Calculated properties

Sr₃Al₄ intermetallic in Immm, #71 by r²SCAN => Re(ε) at 633 nm -3.9, imaginary relative permittivity (2nk) at 633 nm 11
Hf2CuSi4 in Cmcm by r²SCAN => elastic modulus c44 120 GPa, elastic modulus c55 128 GPa, elastic modulus c66 119 GPa
ZrAuZn intermetallic in Immm, #71 by r²SCAN => imaginary part of the dielectric constant due to interband transitions at 3 eV 12, imaginary part of the dielectric constant due to interband transitions at 5 eV 8.9
BaZnBi₂ intermetallic in P4/nmm, #129 by r2SCAN+rVV10 => abs(C_Q) for Zn 3.83 MHz, max. NQR freq. (Zn) 1.15 MHz
Sr2EuRhO6 in P21/c by HSE06 => calculated direct gap E_g^dir 0.92 eV
C₁₆H₂₄Cl₄CuN₂ in C2, #5 by r2SCAN+rVV10 => average Bader volume per N atom 12.4 Å^3, average Bader volume per H atom 5.7 Å^3, average Bader volume per Cu atom 14.1 Å^3, average Bader volume per C atom 10.8 Å^3, average Bader volume per Cl atom 32.5 Å^3
potassium lithium lead fluoride K₃Li₂PbF₉ in P3̄m1, #164 by r²SCAN => E above hull 50 meV/atom, E_coh 3.87 eV atom⁻¹, mass per unit volume 3.95 g/cm3, heat of formation with spin-orbit effects included -2.760 eV atom⁻¹
Li₆CdPb intermetallic in R3̄m, #166 by r²SCAN => λ at the reflectance dip 460 nm, reflectivity at the dip wavelength 27 %